First-principles data

compound & symmetry & system & theory & remark & result \\
\hline
InGaZnO$_4$ in the amorphous state & - & O atom (neighbours In at 2.10 Å (which has 5 O), In at 2.13 Å (5 O), In at 2.18 Å (6 O); 2.51 Å from the defect) at interstitial H (charge -1; as H on metal; nearest metals Zn at 1.7 Å, Zn at 1.7 Å, Ga at 2.2 Å, In at 2.8 Å and In at 3.0 Å) & LAK on r2SCAN geometries & such values missed their lab check; a learned potential made the glass; usually not the lowest form at this charge; the sign means little, as η is near 1 & C_Q(¹⁷O) -5.28 MHz; η$_Q$ 0.94 \\
antiparallel HfSe$_2$ homobilayer with an interlayer registry midway between AbC AcB and AbC BaC & - & notation starts at the bottom, capitals mark anions, charge added by symmetric dual gating, carriers thermalized at 300 K, structure kept fixed & r2SCAN+rVV10 & not checked against measurements & electronic free energy relative to AbC AcB stacking with 3×10¹³ holes per cm² 12.66 meV per unit cell; electronic free energy relative to AbC AcB stacking with 1×10¹³ holes per cm² 12.90 meV per unit cell; electronic free energy relative to AbC AcB stacking with 0.3×10¹³ holes per cm² 12.93 meV per unit cell; electronic free energy relative to AbC AcB stacking with no carriers 12.94 meV per unit cell; electronic free energy relative to AbC AcB stacking with 0.3×10¹³ electrons per cm² 12.95 meV per unit cell; electronic free energy relative to AbC AcB stacking with 1×10¹³ electrons per cm² 12.92 meV per unit cell \\
wurtzite zinc oxide & P6$_3$mc, no. 186 & substitutional Mo on the Zn site (Mo$_{Zn}$) & r2SCAN with HSE06 band edges & less sure for a partly filled d or f shell; an unsure finite-size correction; the host's gap may be too narrow & transition level (4+/3+) above E$_v$ 0.48 eV; transition level (4+/3+) below E$_c$ 2.06 eV; triple donor level (3+/2+) above E$_v$ 1.31 eV; triple donor level (3+/2+) below E$_c$ 1.23 eV \\
gas-phase reaction ZnClI → ZnI + Cl & - & - & PBE0-D3(BJ) & - & bond dissociation enthalpy at 298 K 414.3 kJ/mol; entropy change of the reaction at 298 K and 1 bar 132 J/(mol K) \\
(101) surface of α-cristobalite SiO$_2$ with a single-silanol density of 4.9 nm⁻² & - & N atom (in C4H11N2, which has no bond to the surface; bonded to H and 2 C; donating an H bond to O; N-C 1.32 to 1.45 Å) of reacted N,N'-dimethylacetamidine (turned into C4H11N2 (with H from the slab, with no bond to the surface)), surface concentration Γ = 0.61 nm⁻² & r2SCAN on r2SCAN+rVV10 geometries & other products may be lower & ground-state partial charge on N from Bader analysis -1.35 e; final-state partial charge on N from Bader analysis, including the charge of the core hole -1.27 e; core-hole-induced increase in the adsorbate's Bader electron count (overestimates CT) 0.10 \\
the gas-phase reaction IrF5 + SiH4 → IrHF4 + SiH3F & - & - & r2SCAN-D4//PBE0-D3(BJ) & not checked against measurements; the reactants first form a complex; oxidative addition wasn't searched & apparent enthalpy barrier of the single step at 298 K, relative to infinitely separated reactants -108.8 kJ/mol \\
Si-alloyed polar Pca2₁ HfO$_2$ with Si on 3.12% of cation sites & - & unstressed, disorder represented by a single Hf$_{31}$SiO$_{64}$ quasirandom cell & DFT (LDA) & - & mean static dielectric constant at fixed strain 21.9; ε$_{11}$^S (static, a = long axis) 19.2; static relative permittivity ε$_r$ along the b axis at constant strain 24.4; low-frequency dielectric constant along [001], the polar axis, at constant strain 22.2 \\
gas-phase dissociation EtNH2 → NH2CH2CH2 + H & - & parent molecule: ethylamine & r2SCAN-D4//ωB97X-D3(BJ) & not checked against measurements & bond dissociation energy D_0 4.08 eV \\